CoSi (100) (P213)/Tl2PtCl6 (100) (Fm-3m) stack; r2SCAN+rVV10 with HSE06 band edges (remark: this method failed a lab check: a barrier's change between two metals on one substrate); electron barrier: 0.62 eV; hole barrier: 1.94 eV
LiF (001) with a Ce (111) overlayer; r2SCAN+rVV10 with HSE06 band edges; electron barrier: 4.14 eV